DFT results

crystal & case & functional & density of states within about 0.4 eV of the Fermi level [states/eV per atom] & spin polarisation near the Fermi level [%] & largest spin moment on one atom [μB] \\
\hline
NiGa2S4 & sheet & r2SCAN meta-GGA & 0.026 & -44.80 & 1.341 \\